First-principles data

Compound	Case	Method	Remark	Adsorbate-induced vacuum level shift relative to the adsorbate-free surface [eV]
β-Si3N4(0001) with 6.0 OH and 6.0 NH per nm²	intact adsorbed AlMe3, coverage 0.67 per nm²	r²SCAN on r²SCAN+rVV10 geometries	the surface is metastable, as it has a lower form	0.06
α-cristobalite SiO2 (101) with silanol number αOH = 4.9 nm⁻² (single silanols)	adsorbed product of the step O-Ti(C5H5)(NMe2)2* + O3 → O-Ti(NMe2)2(C5H5O3)* (earlier: TiCp(NMe2)3 binds at O-H and loses NMe2 as HNMe2), coverage = 0.61/nm2	r²SCAN on r²SCAN+rVV10 geometries	the product may have lower forms	-0.58
fluorinated ZnO(10-10) (wurtzite) with F at 11.9 per nm²	reacted GaMe3 (split into C2H6Ga (on F and O) and CH3 (on Zn)), coverage = 0.75/nm2	r²SCAN on r²SCAN+rVV10 geometries	the surface is metastable, as it has a lower form; other products may be lower	-0.71
fluorinated (-111) face of monoclinic-phase HfO2 carrying 18.3 fluorine atoms per square nanometer	intact adsorbed Si(OEt)4, coverage = 0.76/nm2	r²SCAN on r²SCAN+rVV10 geometries	the surface is metastable, as it has a lower form; a bond of the surface opens	-1.80
Ge(100)-2×1 surface saturated with H–Ge–Ge–OH dimers, all oriented the same way within a row	reacted BCl3 (split into BCl2HO (with OH from the slab, with no bond to the surface) and Cl (on Ge)), coverage = 0.78/nm2	r²SCAN on r²SCAN+rVV10 geometries	other products may be lower	0.66
NH2/H-terminated AlN(10-10) (one NH2 on each top-layer Al, one H on each top-layer N)	intact adsorbed GaMe3, coverage = 1.08/nm2	r²SCAN on r²SCAN+rVV10 geometries	-	0.97